Simulation summary

formula & symmetry & case & theory & result \\
\hline
Rb2Cr3S4 & Cm & transition: Néel & PBE+U linear response, mean field & mean-field Néel temperature by linear response 506 K \\
GaMoO$_{3}$ & No. 148 & transition: Néel & r²SCAN linear response & mean-field Néel temperature by linear response 1981 K; Curie-Weiss temperature by linear response -2588 K; magnon bandwidth by linear response 425 meV; magnon speed by linear response 141.3 km/s \\
NaTlPdF$_{6}$ & No. 146 & transition: Néel & r²SCAN linear response & mean-field Néel temperature by linear response 47 K; Curie-Weiss temperature by linear response -116 K \\
rhombohedral bismuth iron oxide & No. 161 & transition: Néel & r²SCAN linear response, mean field & mean-field Néel temperature by linear response 903 K \\